Compound; Case; Functional; Remark; Shortest bond length Hf-O [Å]; Longest bond length Hf-O [Å]; Bond length Hf-N (to the adsorbate) [Å]
hydroxylated monoclinic HfO2(-111), with 2.3 terminal OH and 2.3 bridging OH per nm²; "surface Hf atom (bonded to 6 O, and to N of the adsorbate; 1.9 Å below the adsorbate-free surface's top heavy atom) beside intact adsorbed NF3, coverage 0.76 per nm²"; r2SCAN+rVV10; at best metastable, as a reacted form is lower; 2.00; 2.24; 2.71